Calculated properties

RbMnTe2 (I-4m2, tetragonal) by r²SCAN+rVV10 -> magnetization 0.34 T, P(E_F) 100 %